Simulation summary

| formula | symmetry | case | functional | remark | result |
|---|---|---|---|---|---|
| cobalt | P6_3/mmc | unsupported (10-10) film with a thickness of 2.98 nm, made, slab of 28 atomic layers cleaved to leave Co 0.71 Å above the underlying plane on each face | r2SCAN on rescaled PBEsol geometries | a lower magnetic state may have been missed | density of states at the Fermi level 0.800 states/(eV atom) |
| ZnS(110) (B3 structure) with a partially dissociated H2S layer (1:1 with surface Zn, one-third present as SH + H) | - | band of the antisymmetric Si-C stretch of CH3 bonded to Si (mixed with the rock of CH3 bonded to Si; one mode per cell) at the reacting site after the step S-H* + SiMe3(NMe2) → S-SiMe3* + HNMe2, 1.2 nm² per periodic cell | GGA-PBEsol | not checked against measurements; the product may have lower forms; rough, from few k-points | infrared intensity (per cell, summed over both in-plane directions) 62 km/mol |
| zirconium disilicide | Cmcm | Ga dissolved, element-rich limits at μ_i = μ_i(pure element) or where a vacancy formation energy reaches zero, other compounds neglected | r²SCAN | not checked against measurements | equilibrium activation energy of diffusion as an interstitial, from its most stable site (Zr-rich) 4.84 eV; equilibrium activation energy of diffusion as an interstitial, from its most stable site (Si-rich) 4.05 eV |
| the aqueous cleavage of the Ge-Ge bond of Ge(GeH3)(OH)2-GeH3 (a cluster model of germanium) by HF | - | no further explicit waters, etchant at 1 mol/L, direct path with no adduct | ωB97M-V/SMD//B3LYP-D4 | this method missed its lab check | electronic energy of the reactant complex relative to the separated reactants -39.2 kJ/mol; electronic energy of the transition state relative to the separated reactants (Ge-F forms, Ge-Ge breaks and H transfer) 149.2 kJ/mol; electronic energy of the product complex relative to the separated reactants -62.0 kJ/mol |